Simulation summary

Formula & Symmetry & Case & Method & Volume [Å³/atom] \\
\hline
Al1 F7 Sn1 & No. 74 & - & r2SCAN & 14.2 \\
Bi1 Ca2 N3 Sr1 & No. 12 & - & HSE06 & 21.4 \\
Pb2Ta2O7 & Cmc21 & no spin & r2SCAN & 14.2 \\
As1 Hg1 Na1 & No. 139 & - & r²SCAN+rVV10 & 33.4 \\